Calculated properties

According to r2SCAN molecular dynamics, one impact of a neutral 35 eV Ar atom on bare non-crystalline Al2O3 (at normal incidence, aiming point 0.1 Å from the highest-lying atom (O), impact line 0.10 Å from top O and 1.49 Å from Al 0.5 Å deeper than the top, slab temperature 0 K, depths taken below the host's highest atom, negative above it) (remark: the total energy wasn't well conserved; one trajectory, not a mean; a learned potential made the glass) has a kinetic energy of the impinging particle at a simulation time of 1 fs of 35.01 eV, a kinetic energy of the impinging particle at a simulation time of 6 fs of 34.83 eV, a kinetic energy of the impinging particle at a simulation time of 11 fs of 32.91 eV, a kinetic energy of the impinging particle at a simulation time of 17.2 fs of 20.64 eV, a kinetic energy of the impinging particle at a simulation time of 19.5 fs of 15.10 eV and a kinetic energy of the impinging particle at a simulation time of 25.8 fs of 5.42 eV.
At the r2SCAN molecular dynamics level, one impact of a neutral 25 eV Ar atom on bare monoclinic HfO2(-111) (incident at 75° from the normal, on a line that passes 1.67 Å from Hf 0.9 Å below the top and 1.94 Å from O 0.4 Å below the top, slab at 0 K, at the moment of the greatest force on the projectile) (remark: the total energy wasn't well conserved; one trajectory, not a mean) shows a kinetic energy E_kin of the bombarding particle of 21.28 eV.
At the r2SCAN molecular dynamics level, one impact of a neutral 25 eV Ar atom on initially bare TiN(100), after 5.6 exchanges per nm² of N for O (incident along the normal, aimed at a point 0.1 Å from the highest Ti atom, on a line that passes 0.10 Å from Ti 0.2 Å below the top and 1.94 Å from N at the top, slab at 0 K, depths below the host's highest atom, negative above it) (remark: one trajectory, not a mean) shows a kinetic energy of the impinging particle at a simulation time of 44.9 fs of 2.12 eV, a kinetic energy of the impinging particle at a simulation time of 63.5 fs of 2.91 eV, a kinetic energy of the impinging particle at a simulation time of 81.6 fs of 3.08 eV, a kinetic energy of the impinging particle at a simulation time of 98.6 fs of 3.10 eV, a kinetic energy of the impinging particle at a simulation time of 114.1 fs of 3.08 eV and a kinetic energy of the impinging particle at a simulation time of 130.9 fs of 3.06 eV.
At the r2SCAN molecular dynamics level, one impact of a neutral 25 eV Ar atom on unsupported ML h-BN (normally incident, impact parameters 0.08 Å (N, at the top) and 1.38 Å (B, at the top), 0 K, depth zero at the highest host atom, positive inward, negative outward) (remark: one trajectory, not a mean) shows a kinetic energy of the impinging particle at a simulation time of 103 fs of 2.63 eV.
According to r2SCAN molecular dynamics, one impact of a neutral 5 eV F atom on bare non-crystalline InGaZnO4 (normal incidence, aimed 0.1 Å from the highest In atom, on a line passing 1.69 Å from O at the top and 0.10 Å from In 1.2 Å below the top, slab at 0 K, depth measured below the host's highest atom, negative above it) (remark: the total energy wasn't well conserved; one trajectory, not a mean; a learned potential made the glass) has a kinetic energy of the impinging particle at a simulation time of 56.4 fs of 1.60 eV and a kinetic energy of the impinging particle at a simulation time of 74.4 fs of 1.17 eV.
According to r2SCAN molecular dynamics, one impact of a neutral 25 eV Ar atom on non-crystalline SiO2 with Si-CH3 groups at 4.1 per nm² (perpendicular incidence, path 1.54 Å from one O lying 3.2 Å below the top and 1.40 Å from a second O lying 5.8 Å below the top, slab temperature 0 K, at the time of largest force on the projectile) (remark: the total energy wasn't well conserved; one trajectory, not a mean; a learned potential made the glass) has a kinetic energy E_kin of the bombarding particle of 3.25 eV.
At the r2SCAN molecular dynamics level, one impact of a neutral 50 eV Ar atom on H-passivated Si(111) (one H per top Si) after 5.2 per nm² of H-to-Cl exchange (θ = 0°, impact point 0.1 Å from the uppermost Si atom, impact parameter 0.10 Å to an H at +1.5 Å and 0.10 Å to an Si at 0 Å relative to the top, Ts = 0 K, depth positive below the highest host atom, negative above) (remark: one trajectory, not a mean) shows a kinetic energy of the impinging particle at a simulation time of 23.6 fs of 22.26 eV, a kinetic energy of the impinging particle at a simulation time of 31 fs of 8.00 eV, a kinetic energy of the impinging particle at a simulation time of 148.6 fs of 0.18 eV, a kinetic energy of the impinging particle at a simulation time of 249.8 fs of 1.61 eV, a kinetic energy of the impinging particle at a simulation time of 311.4 fs of 2.21 eV and a kinetic energy of the impinging particle at a simulation time of 390.6 fs of 2.21 eV.
At the r2SCAN molecular dynamics level, one impact of a neutral 50 eV Ar atom on Cu(111) without adsorbates (55° off normal, 0 K slab, initial line of flight 1.26 and 0.38 Å from two Cu atoms of the top layer, depth z positive into the slab from the outermost host atom) (remark: one trajectory, not a mean) shows a kinetic energy of the impinging particle at a simulation time of 26.1 fs of 44.40 eV, a kinetic energy of the impinging particle at a simulation time of 30.7 fs of 38.39 eV, a kinetic energy of the impinging particle at a simulation time of 41.4 fs of 29.51 eV, a kinetic energy of the impinging particle at a simulation time of 56.2 fs of 33.22 eV, a kinetic energy of the impinging particle at a simulation time of 71.5 fs of 33.69 eV and a kinetic energy of the impinging particle at a simulation time of 86.8 fs of 33.72 eV.